RhF₆ + CH₃OH → Rh(CH₃O)F₅ + HF (gas-phase protonolysis)
functional: r2SCAN-D4//ωB97X-D3(BJ)
remark: the same calculation in ωB97M-V missed its lab check on activation energies; spin-contaminated; part of the path wasn't followed, so the barrier may be higher
298 K activation enthalpy for the doublet channel measured from the separated-reactant asymptote: 101.5 kJ/mol

vapor-phase ligand metathesis of SnCl₂ with SiH₂Cl₂ giving SnHCl and SiHCl₃
functional: PBE0-D3(BJ)//ωB97X-D3(BJ)
remark: not checked against measurements; the saddle lies below the separated products
ΔH‡(298 K) relative to separated reactants on the singlet surface: 47.8 kJ/mol

gas-phase abstraction from InCl₃ by GeH₃ to form InCl₂ and GeH₃Cl
functional: PW6B95-D3(BJ)//ωB97X-D3(BJ)
remark: the same calculation in ωB97M-V missed its lab check on activation energies
298 K activation enthalpy for the doublet channel measured from the separated-reactant asymptote: -18.1 kJ/mol

vapor-phase ligand metathesis of NbH₃F₂ with SiH₄ giving NbH₄F and SiH₃F
functional: CCSD(T)//ωB97X-D3(BJ)
remark: not checked against measurements; the saddle lies below the separated products; its basis overbinds saddles with such heavy atoms, so the barrier is probably too low
ΔH‡(298 K) relative to separated reactants on the singlet surface: 85.1 kJ/mol